PBEsol run on Zn₆S₃Se₂Te [P3m1, trigonal], point defect In_{Zn} (site 4 of 6), 1 in 18 finished: calculated gap between filled and empty levels = 0.000 eV
B3LYP run on ordered WSe₁.₂₅Te₀.₇₅ [P3m1, trigonal], point defect P_{Se} (site 3 of 5), 6.67% P (remark: doubtful: the moment doesn't fit the electron count, so bands are partly filled on this k-mesh) finished: calculated gap between filled and empty levels = 0.000 eV, net spin moment of the cell = 0.556 μB, largest spin moment on one atom = 0.093 μB